{"compound": "ZnV₂O₄", "space_group": "I4₁/amd", "system": "As_Zn, 1 in 4", "method": "hybrid DFT (HSE06)", "remark": "not the ground state", "density of states within about 0.4 eV of the Fermi energy [states/eV per atom]": 0.000, "cell spin magnetic moment [μ_B]": 17, "maximum site-projected spin moment [μ_B]": 1.939}
{"compound": "TiNbCSn", "space_group": "P6̄m2", "system": "neutral V_Sn (next to 6 Nb and 6 Sn), 32-atom cell, from the pure elements", "method": "DFT (PBEsol)", "remark": "doubtful", "ΔEf [eV]": 1.47}
{"compound": "NaBa₄B₃N₆", "space_group": "Im3̄m", "system": "C_N, 1 in 12", "method": "TASK", "theoretical widest DOS gap near the Fermi level EF [eV]": 2.841, "theoretical E_LUMO − E_HOMO [eV]": 0.000}
{"compound": "VPt₄S₃Se₇", "space_group": "Cm", "system": "Bi_Pt (site 4 of 4), 25% Bi", "method": "rVV10", "lattice constant a [angstrom]": 22.61, "lattice parameter b [angstrom]": 3.746, "c-axis length [angstrom]": 8.529, "average distance from the impurity site to the 6 nearest atoms [angstrom]": 2.881, "ΔV/V (per-atom volumes) [%]": 6.636}
{"compound": "MgAu4CuAl2", "space_group": "R-3m", "system": "neutral O interstitial, 32-atom cell", "method": "hybrid DFT (HSE06)", "density of states within about 0.4 eV of the Fermi energy [states/eV per atom]": 0.223}
{"compound": "Ca₃InO", "space_group": "Pm3̄m", "system": "Na_Ca, 4.17% Na", "method": "DFT (r2SCAN)", "lattice constant a [angstrom]": 4.861, "ΔV/V (per-atom volumes) [%]": -0.172}
{"compound": "Pd3V2S8", "space_group": "P-3m1", "method": "mBEEF", "reciprocal of the direction-averaged inverse hole effective mass [m0]": 1.373}
{"compound": "Ti₂IrGe₂", "space_group": "P4/mnc", "system": "neutral Hᵢ, 40-atom cell", "method": "SCAN+rVV10", "density of states within about 0.4 eV of the Fermi energy [states/eV per atom]": 0.622}
{"compound": "HfS₂Cl₂", "space_group": "C2/m", "system": "2D slab, 1 layer", "method": "optB86b-vdW", "theoretical electronic band gap [eV]": 1.83}
{"compound": "(112̄0) Co₂AuCu₃Sn₆ surface", "space_group": "P312", "system": "10.6 Å film", "method": "DFT-LDA", "density of states within about 0.2 eV of the Fermi energy [states/eV per atom]": 0.681}
{"compound": "Ag₄BiSb", "space_group": "F4̄3m", "system": "neutral Nᵢ, 24-atom cell", "method": "DFT (r2SCAN)", "maximum change in position of a host atom [angstrom]": 0.730}
{"compound": "Rb2AgAuH6", "space_group": "I4/mmm", "system": "neutral Rb vacancy, 40-atom cell, from the pure elements", "method": "MACE-MPA-0 (machine-learned potential)", "ΔEf [eV]": 1.82}
{"compound": "MgZr4Rh5", "space_group": "P4/mmm", "system": "(101) surface, 12.7 Å film", "method": "SOGGA", "density of states within about 0.2 eV of the Fermi energy [states/eV per atom]": 0.794}
{"compound": "(110) Fe₂CuAl₃ surface", "space_group": "P4/mmm", "system": "6.1 Å film", "method": "hybrid DFT (HSE06)", "theoretical electronic band gap [eV]": 0.00}
{"compound": "(001) LaCrF₆ surface", "space_group": "Fm3̄m", "system": "4.2 Å film", "method": "DFT (r2SCAN)", "electron affinity [eV]": 3.70}
{"compound": "Nb3W2Mo4", "space_group": "P-3m1", "system": "(10-10) surface, 15.5 Å film", "method": "DFT (PBEsol)", "density of states within about 0.2 eV of the Fermi energy [states/eV per atom]": 0.689}